According to GGA-PBE, SrPbHfRuO6 (space group Pmmm) (remark: doubtful: the cell and its end members may not have kept one structure) has an E_mix (ref. Sr2HfRuO6 and Pb2HfRuO6, both P4/mmm) of -1.077 meV per atom.